First-principles data

crystal	symmetry	system	method	substitution energy E_sub [eV]
Mg4LaY	F-43m	In_Mg center, 1/32 substitution	HSE06	-0.93